DFT results

Compound  Symmetry  Theory  Remark  Energy of mixing from AlP and AlSb in the P42/mnm structure [meV/atom]
Al₈Sb₃P₅  #5  mBEEF  doubtful: it includes the strain energy of another functional's geometry  79.09